Computed values

HfTa2Nb3 [P4/mmm]
functional: r²SCAN
interband ε2 (0.5 eV): 91
interband ε2 (0.75 eV): 55
interband ε2 (1 eV): 28
interband ε2 (1.25 eV): 18
interband ε2 (1.5 eV): 15
interband ε2 (2 eV): 11

Ga₁₁Mg₃ [Immm, No. 71]
functional: r²SCAN
interband ε2 (0.5 eV): 162
interband ε2 (0.75 eV): 88
interband ε2 (1 eV): 63
interband ε2 (1.25 eV): 64
interband ε2 (1.5 eV): 62
interband ε2 (2 eV): 36

GaMg₃Rh₄ [P4/mmm, No. 123]
functional: r²SCAN
interband ε2 (3 eV): 10
interband ε2 (5 eV): 4.9

Pd₆PtTi [P4/mmm, No. 123]
functional: r²SCAN
interband ε2 (0.5 eV): 99
interband ε2 (0.75 eV): 59
interband ε2 (1 eV): 42
interband ε2 (1.25 eV): 40
interband ε2 (1.5 eV): 56
interband ε2 (2 eV): 32

AgBi₃ [Imm2, No. 44]
functional: r²SCAN+rVV10
interband ε2 (3 eV): 13
interband ε2 (5 eV): 5.0

Sr2IrO3 [Immm]
functional: r²SCAN
interband ε2 (3 eV): 2.2
interband ε2 (5 eV): 1.6

Al₅Ga₆Mg [C2/m, No. 12]
functional: r²SCAN
interband ε2 (3 eV): 5.7
interband ε2 (5 eV): 1.1

Zr3Ni2Zn9 [Immm]
functional: r²SCAN
interband ε2 (3 eV): 10
interband ε2 (5 eV): 12